First-principles data

At the PBE level, orthorhombic W2TiVO8 (space group Pmmm, no. 47) (+1.8% [010]/[001] shear strain) (remark: doubtful) shows a shear stress of 0.937 GPa.
According to r2SCAN, hexagonal close-packed Al (+4.5% [1-100]/[11-20] shear strain) has a shear stress of 1.830 GPa.